Simulation summary

Compound, Symmetry, System, Theory, Remark, Result, measured
B1 KF, -, -, r²SCAN, -, "electronic permittivity 1.94; lowest optical vibration at Γ 193 cm⁻¹; highest vibration at Γ, with the longitudinal shift 324 cm⁻¹", electronic permittivity 1.8 (rock-salt)
IrYbH3, "Pm-3m, #221", element: Ir, "PBEsol, harmonic", -, root-mean-square displacement of Ir along one axis at 0 K by PBEsol 0.0314 Å; root-mean-square displacement of Ir along one axis at 298 K by PBEsol 0.076 Å, -
TaSnS2, "P63/mmc, #194", -, r²SCAN, -, plasmonic quality −ε1/ε2 at 633 nm 0.21; reflectance at 633 nm 49 %, -
BaPtBr6, F-43m, -, "r2SCAN+rVV10, averaged at 300 K", -, mean hole mass 1.44 mₑ, -
TlSbAs4S2, "Pc, #7", -, r2SCAN+rVV10, -, "hole mass in the heaviest direction 2.29 mₑ; holes' distance to the next band at their edge 0.29 eV; electrons' least distance to the next band, among the states near their edge 0.07 eV; holes' least distance to the next band, among the states near their edge 0.00 eV; mean hole mass within the layers 0.96 mₑ", -
Ti2O3, "C2/m, #12", -, "r2SCAN+rVV10, for the best-conducting or the mean polarisation", -, energy of the lowest plasmon for the best-conducting or the mean polarisation 2.37 eV, -
BiTeBr, "P3m1, #156", -, "r2SCAN+rVV10, averaged at 300 K", -, mean hole mass 0.85 mₑ, -
Sn2Pr2O7 pyrochlore, -, -, r²SCAN, -, change of the mean refractive index with pressure -1.87 10⁻³ per GPa; largest stress-optic coefficient 4.43 per TPa; largest acousto-optic figure of merit for longitudinal sound 1.50 10⁻¹⁵ s³/kg; largest Brillouin figure n⁷p²/ρv 21.9 10⁻⁹ m² s/kg, -
IrI2F2, "Cmmm, #65", -, "r2SCAN, from the optical spectrum", -, plasma energy of the free electrons 3.17 eV, -
AcTe2, "P4/nmm, #129", -, r2SCAN+rVV10, -, least plasma energy over polarisations 0.18 eV; share of sunlight that a flat surface absorbs 54 %; plasmonic quality −ε1/ε2 at 555 nm 0.00; reflectance at 555 nm 23 %; transmittance of daylight through a film 10 nm thick 79 %; contrast of the reflectance between polarisations at 555 nm 8 points, -
parkerite-type Bi2Ni3S2, -, -, r²SCAN, -, root-mean-square Fermi velocity 5.85 10⁵ m/s; ratio of the middle to the lowest plasma frequency 1.3, -
Fe3Ti3BP2, "P-62m, #189", -, r²SCAN, -, volume 11.8 Å³/atom, -
Zr3As2Se, "Immm, #71", -, r²SCAN, -, formation energy -1.27 eV/atom, -
Th2Au, I4/mcm, -, linear response in PBEsol, -, electron-phonon coupling λ 0.81, -
InCl, "Cmcm, #63", -, r²SCAN, -, net magnetic moment 0.00 μB/atom, -
CaLi2SiO4, "I-42m, #121", -, BEEF-vdW, -, net magnetic moment 0.00 μB/atom, -
Li4CaAs2, P63/mmc, -, r²SCAN, -, density 2.87 g/cm³; energy above competing phases 27 meV/atom; cohesive energy 2.99 eV/atom, -
Sn2Th, "Cmcm, #63", -, r2SCAN+rVV10, -, width of the hyperbolic range of photon energy 0.00 eV; chroma C* 3; lightness L* 78; redness a* 1; yellowness b* 3; least plasma energy over polarisations 2.24 eV, -
HoNaGeO4, "Pnma, #62", -, r²SCAN, -, formation energy -2.71 eV/atom, -
vacancy-ordered double perovskite Cs2SnBr6, Fm-3m, -, r²SCAN, -, net magnetic moment 0.00 μB/atom, -
monoclinic NaSbS2, "C2/c, #15", -, the Wannier-Mott model (on r2SCAN's masses and permittivity), by the Wannier-Mott model, calculated binding energy of the exciton that the optical gap counts 0.05 eV, -
(11-1) TaHoO4 surface, "P2/c, #13", -, r²SCAN, -, surface energy 1.01 J/m2, -
O3-NaScO2, R-3m, -, rev-vdW-DF2, -, net magnetic moment 0.00 μB/atom, -
MgZn5O6, Cm, "temperature: 300, bands: hse06, carriers: electrons, doping: 19", "strained cells' levels (r2SCAN, without spin-orbit coupling)", -, electrons' deformation potential 3.5 eV, -
AlGaGeO5, "C2/m, #12", -, HSE06, -, calculated least direct gap 5.30 eV; density 4.71 g/cm³, -
Mg2BiI, P-3m1, -, r2SCAN+rVV10, -, density-of-states mass of the electrons 1.29 mₑ; electron mass in the lightest direction 0.30 mₑ; electron mass in the heaviest direction 0.56 mₑ; electrons' distance to the next band at their edge 0.42 eV; density-of-states mass of the holes 2.11 mₑ; hole mass in the lightest direction 0.49 mₑ, -
LaSrLiCl6, "P3, #143", -, r2SCAN+rVV10, -, density 3.52 g/cm³; energy above competing phases 17 meV/atom; cohesive energy 4.45 eV/atom, -
TaBiO4, "P2/c, #13", temperature: 300, Boltzmann equation in PET-OMAD (on a structure that the potential relaxed and DFT didn't), -, "mean lattice thermal conductivity at 300 K by the Boltzmann equation in a learned potential 2.60 W/(m K); lattice thermal conductivity in its best direction at 300 K by the Boltzmann equation in a learned potential 3.30 W/(m K); lattice thermal conductivity in its worst direction at 300 K by the Boltzmann equation in a learned potential 1.90 W/(m K); ratio of the best direction's lattice thermal conductivity to the worst's at 300 K by the Boltzmann equation in a learned potential 1.70; mean lattice thermal conductivity with one isotope of each element at 300 K by the Boltzmann equation in a learned potential 2.60 W/(m K); mean width of the phonons, as a share of their frequency, at 300 K by the Boltzmann equation in a learned potential 4.1 %", -
NbZn2Al, P4/mmm, -, r²SCAN, -, density 6.93 g/cm³; energy above competing phases -27 meV/atom; cohesive energy 3.57 eV/atom; states at Fermi level 0.21 per eV per atom, -
PaBiO4, "Pnna, #52", -, r²SCAN, -, volume 16.8 Å³/atom, -
Ga5Pr3O12, "Ia-3d, #230", -, r²SCAN, -, change of the mean refractive index with pressure -0.89 10⁻³ per GPa; largest stress-optic coefficient 3.35 per TPa; largest acousto-optic figure of merit for longitudinal sound 0.55 10⁻¹⁵ s³/kg; largest Brillouin figure n⁷p²/ρv 2.0 10⁻⁹ m² s/kg, -
RuAcH3, "Pm-3m, #221", -, PBEsol, -, volume 11.3 Å³/atom, -